Simulation summary

The band of the Si-O stretch of OH bonded to Si (mixed with the motion of the slab's own bonds; bend of OH bonded to Si; the higher in wavenumber of 2 such; 2 modes per cell) at the reacting site before the step O-MoCl4* + BEt3 → O-MoEtCl3* + BEt2Cl (earlier: MoCl5 binds at O-H and loses Cl as HCl) on α-cristobalite SiO2(101) with 4.9 single silanols per nm² (1.6 nm² cell) was studied in rev-vdW-DF2, where its average bond length for the stretching mode equals 1.637 Å.